Al3As4In (P-43m), phosphorus at the indium position, alloy with ordered site occupancies by DD-RSH-CAM -> distance from the P atom to its nearest neighbour, As (charge +2) 2.38 Å, displacement of the P atom from the lattice site (charge +2) 0.02 Å, distance from the P atom to its nearest neighbour, As (charge 0) 2.51 Å, displacement of the P atom from the lattice site (charge 0) 0.01 Å, distance from the P atom to its nearest neighbour, As (charge -1) 2.40 Å, displacement of the P atom from the lattice site (charge -1) 1.14 Å